the aqueous cleavage of the Si-H bond of Si-H at a corner of a ten-atom cage cut from silicon and capped with H, as on a (111) face (a cluster model of silicon) by F⁻ with NH4⁺, 3 further explicit waters, etchant at 1 mol/L, its parts already together, associative path by r²SCAN-D4/SMD//B3LYP-D4 (remark: this method missed its lab check) → Gibbs energy barrier at 25 °C (largest rise from the reactants or any minimum reached first) 119.3 kJ/mol, log10 of the Eyring rate per bond in s⁻¹ (25 °C, 1 mol/L of preassociated etchant) -8.1
reaction of Si(OH)3-OH with water, assisted by NH3, that cleaves its Si-O bond in aqueous solution, explicit solvation by 3 further H2O, 1 mol dm⁻³ etchant, by an associative mechanism by DLPNO-CCSD(T)/CBS//B3LYP-D4 plus ωB97M-V/SMD solvation (remark: this method missed its lab check) → Gibbs energy barrier at 25 °C (largest rise from the reactants or any minimum reached first) 64.9 kJ/mol, log10 of the Eyring rate per bond in s⁻¹ (25 °C, 1 mol/L of etchant) 1.4